Relaxed structures from a DFT study of interstitial Zr at the 30° Shockley partial in Si (Fd-3m)

They can include metastable forms and reference structures, such as a clean host or a free molecule. Learned potentials proposed many of the starting structures, and made any amorphous part.

The defect in the dipole's cell (Si576Zr, charge -1, net moment 1 μB), relaxed in r2SCAN:
577
Lattice="20.5541 -18.8822 0.9265 19.5229 18.8822 -0.7957 0 0 15.3992" pbc="T T T"
Si 11.986 6.648 -0.264
Si 11.992 9.027 -0.311
Si 27.568 9.812 -0.262
Si 25.38 6.661 -0.168
Si 25.361 9.011 -0.182
Si 14.228 9.82 -0.206
Si 14.249 12.192 -0.195
Si 16.551 3.531 -0.08
Si 23.223 3.524 -0.058
Si 16.498 5.887 -0.149
Si 23.169 5.877 -0.118
Si 18.723 6.667 -0.12
Si 18.704 9.024 -0.14
Si 20.928 9.806 -0.134
Si 20.938 12.162 -0.11
Si 23.158 12.947 -0.134
Si 16.494 12.96 -0.124
Si 16.55 15.32 -0.062
Si 23.195 15.303 -0.071
Si 21.016 2.739 -0.037
Si 18.796 16.108 -0.028
Si 12.381 -0.416 0.145
Si 18.918 -0.4 0.086
Si 14.551 0.386 0.074
Si 21.124 0.385 0.067
Si 19.05 -2.753 0.188
Si 12.423 -2.784 0.27
Si 25.749 -2.753 0.276
Si 28.089 -6.672 0.42
Si 10.289 -6.042 0.438
Si 10.285 -3.733 0.438
Si 30.327 -5.86 0.531
Si 30.334 -3.481 0.485
Si 8.048 -6.736 0.555
Si 5.879 -2.775 0.669
Si 32.585 -2.693 0.812
Si 5.96 -0.394 0.841
Si 3.799 0.408 0.926
Si 39.543 -0.406 1.047
Si 37.347 0.396 1.084
Si 32.79 -0.333 1.195
Si 4.071 2.762 1.157
Si 6.338 3.527 1.243
Si 6.381 5.891 1.323
Si 33.109 3.6 1.425
Si 33.132 5.939 1.483
Si 8.63 6.643 1.525
Si 10.88 9.831 1.593
Si 9.188 -0.628 1.718
Si 10.953 2.691 1.685
Si 30.894 2.893 1.709
Si 13.137 5.875 1.686
Si 28.673 6.76 1.663
Si 15.356 9.031 1.731
Si 28.675 9.086 1.66
Si 13.177 3.513 1.768
Si 26.524 3.546 1.823
Si 19.838 5.881 1.815
Si 26.49 5.9 1.758
Si 15.367 6.669 1.76
Si 22.055 6.663 1.806
Si 22.035 9.016 1.789
Si 17.588 9.81 1.781
Si 24.251 9.798 1.752
Si 24.252 12.147 1.774
Si 17.606 12.169 1.801
Si 19.836 12.952 1.823
Si 17.677 2.744 1.87
Si 24.329 2.745 1.88
Si 19.893 3.526 1.877
Si 19.889 15.309 1.887
Si 22.116 16.105 1.876
Si 15.597 -0.402 2.046
Si 22.239 -0.404 2.004
Si 28.814 -0.381 1.984
Si 11.248 0.364 2.042
Si 17.801 0.39 2.008
Si 24.429 0.391 1.984
Si 17.973 -16.12 2.091
Si 20.197 -15.323 2.075
Si 20.242 -12.966 2.15
Si 20.174 -3.54 2.123
Si 15.726 -2.756 2.135
Si 22.389 -2.757 2.133
Si 15.82 -12.163 2.203
Si 22.471 -12.182 2.169
Si 15.822 -9.814 2.232
Si 22.488 -9.823 2.202
Si 18.037 -9.03 2.196
Si 18.014 -6.678 2.186
Si 24.708 -6.682 2.234
Si 13.571 -5.907 2.248
Si 20.231 -5.894 2.178
Si 13.528 -3.554 2.197
Si 26.897 -3.532 2.239
Si 24.72 -9.044 2.252
Si 26.939 -5.895 2.314
Si 9.171 -2.888 2.329
Si 29.121 -2.709 2.322
Si 30.876 0.62 2.272
Si 29.203 -9.858 2.412
Si 11.385 -9.063 2.357
Si 11.375 -6.727 2.377
Si 31.454 -6.673 2.481
Si 6.941 -5.959 2.499
Si 6.961 -3.621 2.544
Si 33.697 -5.895 2.652
Si 33.741 -3.526 2.712
Si 7.258 0.36 2.697
Si 36.014 -2.772 2.803
Si 2.735 -0.409 2.841
Si 0.551 0.398 2.88
Si 36.29 -0.417 3.008
Si 34.117 0.374 3.06
Si 7.481 2.701 3.152
Si 34.197 2.752 3.296
Si 32.026 6.711 3.428
Si 9.751 3.428 3.541
Si 9.755 5.819 3.483
Si 11.996 9.019 3.541
Si 29.791 3.72 3.601
Si 29.784 6.028 3.57
Si 11.991 6.641 3.586
Si 14.233 9.81 3.645
Si 27.567 9.835 3.604
Si 14.319 2.734 3.736
Si 27.65 2.767 3.736
Si 16.492 5.886 3.705
Si 23.17 5.887 3.734
Si 18.719 6.667 3.733
Si 25.378 6.682 3.685
Si 18.703 9.025 3.711
Si 25.359 9.031 3.672
Si 20.928 9.808 3.717
Si 14.257 12.178 3.658
Si 20.942 12.166 3.74
Si 16.499 12.951 3.73
Si 23.165 12.951 3.716
Si 21.014 2.743 3.816
Si 16.543 3.528 3.776
Si 23.218 3.534 3.797
Si 16.557 15.309 3.797
Si 23.214 15.308 3.777
Si 18.797 16.104 3.827
Si 18.936 -0.398 3.932
Si 25.514 -0.4 3.933
Si 21.13 0.389 3.917
Si 27.689 0.398 3.876
Si 21.292 -16.118 3.986
Si 16.882 -15.32 4.036
Si 23.529 -15.323 4.017
Si 19.052 -2.752 4.037
Si 14.443 0.384 3.956
Si 16.918 -12.963 4.108
Si 23.581 -12.964 4.096
Si 19.138 -12.176 4.083
Si 19.146 -9.819 4.117
Si 21.37 -9.036 4.123
Si 21.35 -6.68 4.112
Si 16.902 -5.896 4.112
Si 23.576 -5.9 4.142
Si 16.847 -3.543 4.06
Si 23.521 -3.544 4.079
Si 12.417 -2.776 4.128
Si 25.739 -2.747 4.123
Si 12.23 -0.43 4.052
Si 25.822 -12.19 4.165
Si 12.508 -9.839 4.249
Si 25.847 -9.823 4.19
Si 14.713 -9.033 4.167
Si 14.692 -6.684 4.16
Si 28.086 -9.042 4.308
Si 28.093 -6.662 4.264
Si 10.244 -5.914 4.298
Si 10.226 -3.554 4.303
Si 30.34 -3.45 4.304
Si 8.039 -6.709 4.418
Si 30.331 -5.841 4.361
Si 5.919 -2.798 4.515
Si 32.631 -2.735 4.639
Si 6.134 -0.435 4.636
Si 3.926 0.388 4.74
Si 30.924 0.619 4.743
Si 39.537 -0.411 4.921
Si 32.994 -0.401 4.965
Si 37.362 0.395 4.962
Si 4.089 2.752 5.001
Si 6.351 3.516 5.078
Si 33.138 3.603 5.25
Si 6.388 5.884 5.164
Si 33.143 5.941 5.324
Si 30.935 2.865 5.422
Si 8.634 6.642 5.369
Si 10.877 9.837 5.435
Si 13.128 5.865 5.542
Si 28.685 6.738 5.518
Si 28.682 9.069 5.513
Si 10.925 2.677 5.551
Si 13.16 3.498 5.625
Si 26.491 5.905 5.602
Si 15.36 6.664 5.614
Si 15.353 9.029 5.587
Si 22.032 9.019 5.641
Si 17.587 9.808 5.634
Si 24.247 9.802 5.607
Si 24.245 12.149 5.632
Si 28.976 -0.349 5.729
Si 17.682 2.746 5.72
Si 24.338 2.748 5.725
Si 19.897 3.529 5.731
Si 26.534 3.554 5.651
Si 19.841 5.883 5.667
Si 22.057 6.667 5.658
Si 17.607 12.168 5.657
Si 19.838 12.953 5.674
Si 19.893 15.311 5.739
Si 22.122 16.106 5.722
Si 17.821 0.393 5.84
Si 24.417 0.393 5.839
Si 17.977 -16.119 5.934
Si 20.199 -15.319 5.923
Si 15.628 -0.403 5.858
Si 22.229 -0.403 5.863
Si 20.243 -12.962 6
Si 15.828 -12.159 6.048
Si 22.471 -12.175 6.02
Si 18.039 -9.029 6.047
Si 18.014 -6.676 6.039
Si 20.23 -5.894 6.03
Si 13.535 -3.559 6.047
Si 20.173 -3.539 5.975
Si 15.731 -2.757 5.978
Si 22.387 -2.756 5.983
Si 11.094 0.345 5.993
Si 15.824 -9.811 6.081
Si 22.49 -9.815 6.052
Si 24.724 -9.035 6.102
Si 24.718 -6.672 6.081
Si 13.576 -5.911 6.09
Si 26.919 -3.51 6.077
Si 11.386 -9.069 6.177
Si 11.379 -6.733 6.176
Si 26.952 -5.879 6.159
Si 29.153 -2.684 6.157
Si 29.204 -9.857 6.258
Si 31.449 -6.664 6.322
Si 9.144 -2.876 6.31
Si 6.934 -5.959 6.369
Si 6.943 -3.623 6.432
Si 33.7 -5.913 6.503
Si 33.748 -3.553 6.566
Si 7.097 0.391 6.65
Si 36.011 -2.774 6.655
Si 2.779 -0.406 6.654
Si 0.585 0.396 6.714
Si 36.257 -0.414 6.864
Si 34.087 0.403 6.901
Si 9.146 -0.624 6.964
Si 7.452 2.721 7.023
Si 34.207 2.762 7.131
Si 9.748 5.828 7.338
Si 32.029 6.715 7.267
Si 9.735 3.44 7.398
Si 29.839 3.579 7.405
Si 29.822 5.925 7.39
Si 11.985 6.65 7.436
Si 11.991 9.031 7.39
Si 25.382 6.677 7.533
Si 25.359 9.022 7.521
Si 14.23 9.817 7.501
Si 27.571 9.81 7.456
Si 14.252 12.187 7.522
Si 27.793 0.429 7.632
Si 14.331 2.733 7.583
Si 27.656 2.774 7.563
Si 16.548 3.533 7.624
Si 23.232 3.534 7.647
Si 16.497 5.89 7.555
Si 23.172 5.885 7.584
Si 18.722 6.669 7.584
Si 18.703 9.026 7.565
Si 20.927 9.808 7.57
Si 20.936 12.164 7.595
Si 23.156 12.948 7.571
Si 16.496 12.958 7.583
Si 23.193 15.304 7.634
Si 25.597 -0.393 7.729
Si 21.023 2.742 7.667
Si 16.552 15.318 7.656
Si 18.797 16.109 7.679
Si 21.293 -16.118 7.833
Si 12.38 -0.415 7.848
Si 18.916 -0.398 7.794
Si 14.55 0.386 7.778
Si 21.122 0.387 7.777
Si 16.892 -15.32 7.878
Si 23.533 -15.327 7.859
Si 23.584 -12.967 7.94
Si 19.139 -12.175 7.934
Si 16.842 -3.54 7.913
Si 23.532 -3.537 7.923
Si 19.05 -2.752 7.89
Si 16.92 -12.963 7.955
Si 25.826 -12.196 8.009
Si 19.149 -9.819 7.966
Si 25.848 -9.827 8.036
Si 14.709 -9.036 8.017
Si 21.372 -9.034 7.974
Si 14.684 -6.686 8.013
Si 21.357 -6.677 7.96
Si 16.895 -5.894 7.963
Si 23.582 -5.895 7.99
Si 12.423 -2.783 7.972
Si 25.754 -2.742 7.962
Si 12.496 -9.823 8.095
Si 28.094 -6.663 8.111
Si 10.288 -6.04 8.14
Si 10.284 -3.731 8.14
Si 30.335 -3.449 8.148
Si 28.087 -9.043 8.155
Si 30.332 -5.842 8.211
Si 8.05 -6.737 8.268
Si 5.877 -2.772 8.374
Si 32.626 -2.759 8.486
Si 5.957 -0.392 8.546
Si 3.795 0.408 8.633
Si 33.019 -0.436 8.789
Si 39.546 -0.405 8.764
Si 37.349 0.393 8.815
Si 4.068 2.763 8.86
Si 6.336 3.528 8.944
Si 6.379 5.892 9.023
Si 30.965 0.48 9.148
Si 33.147 3.585 9.089
Si 33.142 5.928 9.158
Si 8.628 6.647 9.224
Si 30.958 2.806 9.287
Si 28.713 6.684 9.338
Si 10.875 9.843 9.289
Si 9.187 -0.627 9.42
Si 10.951 2.692 9.386
Si 13.135 5.879 9.387
Si 26.504 5.9 9.446
Si 15.353 9.034 9.44
Si 28.697 9.033 9.356
Si 28.888 -0.44 9.523
Si 13.174 3.515 9.469
Si 26.57 3.554 9.493
Si 19.841 5.881 9.517
Si 15.365 6.671 9.464
Si 22.058 6.665 9.508
Si 22.035 9.017 9.491
Si 17.586 9.812 9.485
Si 24.252 9.796 9.457
Si 24.252 12.146 9.478
Si 17.602 12.172 9.51
Si 19.833 12.954 9.527
Si 17.68 2.743 9.571
Si 24.369 2.75 9.57
Si 19.897 3.526 9.578
Si 19.884 15.311 9.595
Si 22.112 16.106 9.581
Si 15.598 -0.404 9.749
Si 22.278 -0.4 9.696
Si 11.246 0.365 9.743
Si 17.801 0.39 9.713
Si 24.486 0.398 9.651
Si 17.967 -16.12 9.787
Si 20.192 -15.325 9.773
Si 20.241 -12.967 9.849
Si 20.183 -3.536 9.822
Si 15.726 -2.758 9.835
Si 22.402 -2.753 9.831
Si 15.827 -12.167 9.896
Si 22.47 -12.183 9.868
Si 15.824 -9.816 9.928
Si 22.488 -9.823 9.901
Si 18.04 -9.03 9.894
Si 18.018 -6.677 9.884
Si 24.711 -6.683 9.93
Si 13.572 -5.911 9.947
Si 20.236 -5.892 9.877
Si 13.528 -3.558 9.898
Si 26.9 -3.539 9.922
Si 24.72 -9.045 9.95
Si 26.942 -5.899 10.01
Si 9.17 -2.887 10.031
Si 29.13 -2.734 10.013
Si 29.201 -9.852 10.11
Si 11.391 -9.073 10.051
Si 11.376 -6.734 10.075
Si 31.444 -6.656 10.18
Si 6.941 -5.958 10.205
Si 6.961 -3.619 10.248
Si 33.69 -5.889 10.366
Si 33.724 -3.519 10.442
Si 7.258 0.364 10.398
Si 35.995 -2.759 10.511
Si 2.727 -0.408 10.55
Si 0.541 0.398 10.596
Si 36.222 -0.398 10.729
Si 34.032 0.416 10.77
Si 7.48 2.704 10.853
Si 34.182 2.773 10.998
Si 32.06 6.697 11.117
Si 9.75 3.431 11.241
Si 9.754 5.823 11.183
Si 11.991 9.03 11.24
Si 29.857 3.647 11.31
Si 29.831 5.974 11.275
Si 11.988 6.649 11.285
Si 27.58 9.808 11.291
Si 14.319 2.734 11.434
Si 27.643 2.763 11.42
Si 16.493 5.885 11.404
Si 23.18 5.881 11.43
Si 18.719 6.666 11.432
Si 25.393 6.665 11.382
Si 18.703 9.024 11.412
Si 25.368 9.016 11.371
Si 14.227 9.821 11.352
Si 20.928 9.807 11.418
Si 14.245 12.193 11.373
Si 20.942 12.165 11.441
Si 23.165 12.95 11.417
Si 16.489 12.963 11.434
Zr 30.124 1.091 11.542
Si 21.03 2.741 11.51
Si 16.543 3.526 11.474
Si 23.24 3.527 11.487
Si 16.538 15.323 11.506
Si 23.214 15.308 11.477
Si 18.783 16.108 11.53
Si 18.954 -0.399 11.628
Si 25.53 -0.438 11.618
Si 21.157 0.388 11.61
Si 27.698 0.355 11.583
Si 21.281 -16.117 11.69
Si 16.876 -15.318 11.735
Si 23.521 -15.324 11.719
Si 19.058 -2.753 11.736
Si 14.44 0.384 11.655
Si 16.916 -12.962 11.808
Si 23.577 -12.965 11.796
Si 19.136 -12.176 11.783
Si 19.146 -9.819 11.816
Si 21.37 -9.037 11.823
Si 21.353 -6.679 11.811
Si 16.904 -5.897 11.81
Si 23.58 -5.903 11.841
Si 16.85 -3.544 11.759
Si 23.53 -3.547 11.778
Si 12.417 -2.779 11.827
Si 25.764 -2.782 11.83
Si 12.229 -0.432 11.751
Si 25.819 -12.191 11.865
Si 12.511 -9.848 11.944
Si 25.844 -9.824 11.89
Si 14.716 -9.04 11.866
Si 14.694 -6.689 11.859
Si 28.083 -9.043 12.009
Si 28.087 -6.665 11.966
Si 10.245 -5.92 11.996
Si 10.227 -3.559 12.002
Si 30.319 -3.454 12.015
Si 8.045 -6.728 12.111
Si 30.32 -5.841 12.07
Si 5.918 -2.794 12.214
Si 32.569 -2.674 12.341
Si 6.135 -0.432 12.336
Si 3.928 0.39 12.44
Si 39.498 -0.406 12.628
Si 32.722 -0.299 12.599
Si 37.307 0.397 12.68
Si 4.087 2.753 12.7
Si 6.349 3.517 12.778
Si 6.387 5.886 12.864
Si 33.154 3.624 12.977
Si 33.146 5.956 13.038
Si 8.633 6.645 13.07
Si 10.876 9.842 13.139
Si 10.925 2.677 13.249
Si 13.127 5.867 13.239
Si 28.694 6.698 13.219
Si 28.689 9.042 13.201
Si 13.16 3.499 13.322
Si 26.499 5.875 13.302
Si 15.359 6.663 13.312
Si 15.352 9.027 13.285
Si 22.036 9.013 13.337
Si 17.585 9.809 13.332
Si 24.252 9.793 13.303
Si 24.249 12.142 13.329
Si 17.685 2.743 13.414
Si 24.345 2.74 13.422
Si 30.984 2.918 13.386
Si 19.901 3.526 13.422
Si 26.548 3.521 13.363
Si 19.843 5.88 13.362
Si 22.06 6.661 13.353
Si 17.605 12.169 13.353
Si 19.837 12.953 13.372
Si 19.891 15.311 13.434
Si 22.121 16.107 13.419
Si 17.826 0.39 13.532
Si 24.457 0.389 13.547
Si 17.954 -16.118 13.643
Si 20.181 -15.321 13.626
Si 15.631 -0.405 13.553
Si 22.256 -0.407 13.556
Si 28.921 -0.421 13.608
Si 20.235 -12.964 13.701
Si 22.465 -12.178 13.721
Si 18.041 -9.026 13.747
Si 18.016 -6.674 13.739
Si 20.233 -5.893 13.729
Si 13.535 -3.562 13.745
Si 20.178 -3.538 13.673
Si 15.732 -2.759 13.676
Si 22.395 -2.759 13.683
Si 11.094 0.345 13.691
Si 15.834 -12.154 13.752
Si 15.827 -9.808 13.784
Si 22.486 -9.819 13.752
Si 24.72 -9.04 13.803
Si 24.713 -6.678 13.784
Si 13.576 -5.916 13.788
Si 26.922 -3.528 13.797
Si 11.389 -9.08 13.875
Si 11.379 -6.741 13.874
Si 26.947 -5.892 13.868
Si 29.161 -2.738 13.909
Si 29.203 -9.855 13.959
Si 31.441 -6.659 14.029
Si 9.145 -2.878 14.007
Si 31.019 0.618 14.04
Si 6.936 -5.962 14.057
Si 6.945 -3.625 14.125
Si 33.679 -5.868 14.207
Si 33.704 -3.488 14.272
Si 2.776 -0.406 14.348
Si 7.1 0.392 14.347
Si 35.981 -2.749 14.357
Si 0.581 0.396 14.403
Si 36.148 -0.383 14.574
Si 33.916 0.415 14.63
Si 9.147 -0.625 14.662
Si 7.454 2.722 14.721
Si 34.176 2.771 14.867
Si 9.749 5.828 15.036
Si 32.023 6.72 14.984
Si 9.737 3.44 15.097
Si 29.797 5.985 15.149
Si 29.777 3.659 15.226
Si 14.332 2.733 15.279
Si 27.629 2.76 15.306
Si 27.743 0.406 15.435
Si 21.289 -16.118 15.531
Si 25.561 -0.403 15.488
Si 16.875 -15.323 15.597
Si 23.53 -15.327 15.558
Si 23.582 -12.968 15.639
Si 19.133 -12.177 15.636
Si 16.842 -3.54 15.611
Si 23.527 -3.543 15.629
Si 16.914 -12.966 15.663
Si 25.824 -12.198 15.71
Si 19.147 -9.82 15.667
Si 25.846 -9.83 15.738
Si 14.709 -9.034 15.719
Si 21.37 -9.036 15.674
Si 14.684 -6.685 15.713
Si 21.353 -6.68 15.661
Si 16.895 -5.893 15.662
Si 23.578 -5.9 15.692
Si 12.494 -9.818 15.802
Si 28.085 -9.049 15.859
